Computed values

According to PBE+U, Na2Li6MnO6 (P63cm) has a ΔHf of -1.92 eV atom⁻¹.

At the PBEsol level, the magnesium cadmium oxide MgCd6O7 (C2/m) shows a ΔHf of -1.30 eV atom⁻¹.

According to r2SCAN, Zn4As2Se (P-6m2) has a ΔHf of -0.28 eV atom⁻¹.

According to LDA, tetragonal hafnium oxide (remark: doubtful: it includes the strain energy of another functional's geometry) has a ΔHf of -3.87 eV atom⁻¹. Measurements on HfO2 (phase not stated) find a formation enthalpy of -1118 kJ/mol (298 K).

According to PBE, Sn2SbTaO6 (I4/m) has a ΔHf of -1.57 eV atom⁻¹.

According to AM05, ordered Mg0.4Zn0.6Se (R3m) has a ΔHf of -0.82 eV atom⁻¹.

At the r2SCAN level, Ga3P2Sb (P3m1) shows a ΔHf of -0.34 eV atom⁻¹.

At the LAK level, H3AlSe3 (P212121) (remark: doubtful: it includes the strain energy of another functional's geometry) shows a ΔHf of -0.26 eV atom⁻¹.

According to PBEsol, ordered Ti0.5Zr0.5SiO4 (I-4) (remark: doubtful: it includes the strain energy of another functional's geometry) has a ΔHf of -2.98 eV atom⁻¹.

At the MACE-MPA-0 (machine-learned potential) level, wurtzite boron phosphide (remark: doubtful: it includes the strain energy of another functional's geometry) shows a ΔHf of -0.39 eV atom⁻¹. In experiments on BP (cubic, F-43m), the formation enthalpy is -29 kcal/mol, or -0.629 eV/atom (295 K, from violet phosphorus).

At the PBEsol level, AlBC (P-6m2) shows a ΔHf of 0.18 eV atom⁻¹.

According to r2SCAN, HfTa5C6 (P-3m1) (remark: doubtful: it includes the strain energy of another functional's geometry) has a ΔHf of -0.81 eV atom⁻¹.

At the r2SCAN level, Ge2Si3C3Sn2 (R3m) (remark: doubtful: it includes the strain energy of another functional's geometry) shows a ΔHf of 0.37 eV atom⁻¹.

According to PW91, the tin germanide Sn4Ge3 (C2/m) (remark: doubtful: it includes the strain energy of another functional's geometry) has a ΔHf of 0.18 eV atom⁻¹.

According to r2SCAN, intermetallic Ag6ZnSn (Pmm2) has a ΔHf of 0.02 eV atom⁻¹.

At the MACE-MPA-0 (machine-learned potential) level, Ca2GeO4 (calcium orthogermanate) (Pbam) shows a ΔHf of -2.60 eV atom⁻¹.

According to PBE+D3(BJ), HfSSe (P3m1) has a ΔHf of -1.50 eV atom⁻¹.

According to r2SCAN, intermetallic CuPd2AuSn2 (P-3m1) (remark: doubtful: it includes the strain energy of another functional's geometry) has a ΔHf of -0.21 eV atom⁻¹.

According to PBE+U, NdCrTeO6 (P-31c) has a ΔHf of -2.52 eV atom⁻¹.

According to LAK, the rubidium nickel oxide Rb2NiO2 (I4/mmm) (remark: doubtful: it includes the strain energy of another functional's geometry) has a ΔHf of -1.44 eV atom⁻¹.

According to r2SCAN, intermetallic AgCu2Sn (P-6m2) has a ΔHf of 0.21 eV atom⁻¹.

At the PET-OMat-S (machine-learned potential) level, the aluminum telluride Al4Te (P42/nmc) shows a ΔHf of 0.22 eV atom⁻¹.

At the MACE-MPA-0 (machine-learned potential) level, the lutetium bismuth aluminum oxide LuBiAl2O6 (Fm-3m) shows a ΔHf of -2.71 eV atom⁻¹.

According to PBE+D3(BJ), WSSe (R3m) has a ΔHf of -0.74 eV atom⁻¹.

At the PET-MAD-S 1.6 (machine-learned potential) level, the gallium indium nitride GaIn2N3 (P3m1) shows a ΔHf of -0.24 eV atom⁻¹.

According to PBEsol, Sc2InN3 (C2/m) has a ΔHf of -1.29 eV atom⁻¹.

At the PBEsol level, intermetallic TaZr2W4Al (P4/mmm) (remark: doubtful: it includes the strain energy of another functional's geometry) shows a ΔHf of 0.18 eV atom⁻¹.

According to PBE, GaBAsSb (R3m) has a ΔHf of 0.20 eV atom⁻¹.

At the PET-OMAD-S+D3(BJ) (machine-learned potential) level, intermetallic Li2NaBi (Fm-3m) shows a ΔHf of -0.58 eV atom⁻¹.

At the PBE level, the strontium aluminum lead oxide SrAl2PbO6 (P4/mmm) (remark: doubtful: it includes the strain energy of another functional's geometry) shows a ΔHf of -2.19 eV atom⁻¹.

At the AM05 level, Heusler Ru2FeSn shows a ΔHf of 0.01 eV atom⁻¹.

According to PBE, ZnSnPSb (Pmm2) has a ΔHf of -0.08 eV atom⁻¹.